At the DFT (r2SCAN) level, a (100)-oriented surface of Al7Pt4Y3 (space group C2/m) shows a surface energy per unit area of 1.47 J m-2.
At the DFT (r2SCAN) level, a (010)-oriented surface of F5InMg (space group C2/c) shows a CO adsorption energy E_ads from the exchange-correlation functional used in this trial of -0.35 eV.